{"compound": "TiSe2Cl2", "space_group": "P-1", "system": "on the lattice of ZrSe2Cl2", "method": "HSE06+D3", "lowest zone-centre optic mode frequency (negative when imaginary) [1/cm]": 57.58}
{"compound": "Zn2ScNO2", "space_group": "Cmc21", "system": "on the lattice of Zn2GaNO2", "method": "PBEsol", "lowest zone-centre optic mode frequency (negative when imaginary) [1/cm]": 99.10}
{"compound": "Mg2Cu3As", "space_group": "R-3m", "method": "PBEsol", "lowest zone-centre optic mode frequency (negative when imaginary) [1/cm]": 85.07}
{"compound": "In2Ga2P3As", "space_group": "P3m1", "method": "r²SCAN", "lowest zone-centre optic mode frequency (negative when imaginary) [1/cm]": 46.97}
{"compound": "Ca4Pt2FeNiN2", "space_group": "I4/mmm", "system": "+1.6% biaxial strain in the (001) plane", "method": "MACE-MPA-0 (machine-learned potential)", "lowest zone-centre optic mode frequency (negative when imaginary) [1/cm]": 28.56}
{"compound": "Ag2ZnSiSSe3", "space_group": "Cm", "system": "-2.4% biaxial strain in the (100) plane", "method": "PET-OMAD-S (machine-learned potential)", "lowest zone-centre optic mode frequency (negative when imaginary) [1/cm]": 39.61}
{"compound": "Ca2CN2Cl2", "space_group": "C2/m", "method": "r²SCAN", "lowest zone-centre optic mode frequency (negative when imaginary) [1/cm]": 122.9, "direction-averaged lattice contribution to the thermal conductivity at 300 K [W/m-K]": 4.463, "isotropic average of the lattice thermal conductivity tensor at 300 K in the absence of isotopic disorder [W/m-K]": 4.540}
{"compound": "GaMoO4F", "space_group": "P4/nmm", "method": "HSE12s", "lowest zone-centre optic mode frequency (negative when imaginary) [1/cm]": -43.81}